According to PET-OMat-S (machine-learned potential), NiIr₂W [#123] has a single-crystal elastic constant C44 of 131.9 GPa, a Poisson's ratio (Voigt–Reuss–Hill average) of 0.314, a longitudinal acoustic velocity (polycrystalline average) of 5.014 km s⁻¹, a polycrystalline transverse sound velocity of 2.610 km s⁻¹ and a Debye characteristic temperature from elastic data of 360.5 K.
At the SevenNet-0 (machine-learned potential) level, GaCu₂Mn [#123] (remark: not the ground state) shows a single-crystal elastic constant C44 of 47.29 GPa, a Poisson's ratio (Voigt–Reuss–Hill average) of 0.341, a longitudinal acoustic velocity (polycrystalline average) of 4.317 km s⁻¹, a polycrystalline transverse sound velocity of 2.123 km s⁻¹ and a Debye characteristic temperature from elastic data of 301.7 K.
At the PET-OMAD-S (machine-learned potential) level, tetragonal platinum(II) sulfide shows a single-crystal elastic constant C44 of 26.37 GPa, a Poisson's ratio (Voigt–Reuss–Hill average) of 0.399, a longitudinal acoustic velocity (polycrystalline average) of 4.110 km s⁻¹, a polycrystalline transverse sound velocity of 1.683 km s⁻¹ and a Debye characteristic temperature from elastic data of 215.3 K.
At the PET-OMAD-S (machine-learned potential) level, VZrCSi [#164] shows a single-crystal elastic constant C44 of 154.4 GPa, a Poisson's ratio (Voigt–Reuss–Hill average) of 0.234, a longitudinal acoustic velocity (polycrystalline average) of 7.522 km s⁻¹, a polycrystalline transverse sound velocity of 4.431 km s⁻¹ and a Debye characteristic temperature from elastic data of 615.7 K.
At the PET-MAD-S 1.6 (machine-learned potential) level, In₂Al₅As₄Bi₃ [#160] shows a single-crystal elastic constant C44 of 24.45 GPa, a Poisson's ratio (Voigt–Reuss–Hill average) of 0.283, a longitudinal acoustic velocity (polycrystalline average) of 4.044 km s⁻¹, a polycrystalline transverse sound velocity of 2.225 km s⁻¹ and a Debye characteristic temperature from elastic data of 242.5 K.
At the PET-OMat-S (machine-learned potential) level, Ti2MnFeRu4 [I4/mmm] shows a single-crystal elastic constant C44 of 109.5 GPa, a Poisson's ratio (Voigt–Reuss–Hill average) of 0.300, a longitudinal acoustic velocity (polycrystalline average) of 6.008 km s⁻¹, a polycrystalline transverse sound velocity of 3.212 km s⁻¹ and a Debye characteristic temperature from elastic data of 444.1 K.
According to DFT (PBEsol), ordered In₀.₄Ga₀.₆Sb [#119] has a single-crystal elastic constant C44 of 31.79 GPa, a Poisson's ratio (Voigt–Reuss–Hill average) of 0.274, a HV (empirical estimate) of 3.802 GPa, a longitudinal acoustic velocity (polycrystalline average) of 3.793 km s⁻¹, a polycrystalline transverse sound velocity of 2.115 km s⁻¹ and a Debye characteristic temperature from elastic data of 223.4 K.
At the PET-OMat-S (machine-learned potential) level, ZnIr₂Zr [#123] shows a single-crystal elastic constant C44 of 85.89 GPa, a Poisson's ratio (Voigt–Reuss–Hill average) of 0.322, a longitudinal acoustic velocity (polycrystalline average) of 4.641 km s⁻¹, a polycrystalline transverse sound velocity of 2.378 km s⁻¹ and a Debye characteristic temperature from elastic data of 315.8 K.
According to HSE06 hybrid DFT, RuNbP [#216] has a single-crystal elastic constant C44 of 103.2 GPa, a Poisson's ratio (Voigt–Reuss–Hill average) of 0.333, a longitudinal acoustic velocity (polycrystalline average) of 6.638 km s⁻¹, a polycrystalline transverse sound velocity of 3.320 km s⁻¹ and a Debye characteristic temperature from elastic data of 439.1 K.
At the MACE-MPA-0 (machine-learned potential) level, SnIn₂Ni₂Sb [#115] shows a single-crystal elastic constant C44 of 26.22 GPa, a Poisson's ratio (Voigt–Reuss–Hill average) of 0.311, a longitudinal acoustic velocity (polycrystalline average) of 3.756 km s⁻¹, a polycrystalline transverse sound velocity of 1.967 km s⁻¹ and a Debye characteristic temperature from elastic data of 239.1 K.
At the PET-OMAD-S (machine-learned potential) level, VB₃ [#166] shows a single-crystal elastic constant C44 of 209.1 GPa, a Poisson's ratio (Voigt–Reuss–Hill average) of 0.173, a longitudinal acoustic velocity (polycrystalline average) of 10.80 km s⁻¹, a polycrystalline transverse sound velocity of 6.794 km s⁻¹ and a Debye characteristic temperature from elastic data of 1100 K.
According to SevenNet-l3i5 (machine-learned potential), SnAg₂MgS₄ [#121] has a single-crystal elastic constant C44 of 20.51 GPa, a Poisson's ratio (Voigt–Reuss–Hill average) of 0.367, a longitudinal acoustic velocity (polycrystalline average) of 4.150 km s⁻¹, a polycrystalline transverse sound velocity of 1.903 km s⁻¹ and a Debye characteristic temperature from elastic data of 219.6 K.